Calculated properties

At the r²SCAN level, Sc3Au2Zn7 (space group R-3m) shows a hyperbolic bandwidth of 0.00 eV and a mean interband ε″ (800–2500 nm) of 41.